First-principles data

According to optB88-vdW//r²SCAN+rVV10, the reaction C2H3O2* + H2 → AcOH + H* at a full inhibitor layer of acetic acid (bound by AcOH + OH* → C2H3O2* + H2O; 5.4 per nm²) on amorphous Al2O3 film surface with an areal OH density of 7.2/nm² (A = 1.11 nm² per cell) (remark: r2SCAN+rVV10 missed its lab check on layers' densities and losses; one patch of a glass that a learned potential made; the reference surface relaxed to a lower form; the slab has a lower form) has an activation barrier (from the adsorbed state) of 1.43 eV, a transition-state energy (relative to the separated reactants) of 1.31 eV, a reaction energy (from the separated reactants to the adsorbed products) of 1.25 eV, a reaction energy (from the separated reactants to the separated products) of 1.91 eV and a desorption energy of the gaseous product of 0.66 eV.